Q: What does RPBE give for substitutional hafnium on the aluminum site (HfAl) in copper dialuminide (I4/mcm, No. 140) (remark: not checked against measurements)?
A: The ΔEf relative to the most stable Hf site (Cu-rich limit set by E_f = 0 for a native defect) is 0.00 eV, the ΔEf relative to the most stable Hf site (Al-rich limit set by E_f = 0 for a native defect) is 0.00 eV and the formation energy relative to the most stable Hf site, at the midpoint of the chemical potential range is 0.00 eV.